First-principles data

When trigonal ScIn₂N₃ (101̄0) in P3̄m1 (film thickness 11.3 Å) is calculated with r2SCAN+D3(BJ)-ATM, the workfunction is 5.17 eV.
We ran DFT-r2SCAN on monoclinic Ti₄Ru₆Bi₂SbAs in Cm and found that its volume is 16.9 Å^3/atom.
When a neutral V_Se center (next to 2 Cr, 1 Ga and 1 Zn) in rhombohedral Zn₂Cr₃GaSe₈ in R3̄m (relative to the pure elements, supercell of 28 atoms) is calculated with DFT-HSE06 (remark: not the ground state; doubtful: it includes the strain energy of another functional's geometry), the defect formation enthalpy ΔH_f is 2.67 eV.
When monoclinic PdAgS₄ (010) in P2/c (film thickness 7.7 Å) is calculated with DFT-r2SCAN, the surface energy σ is 0.23 J m-2.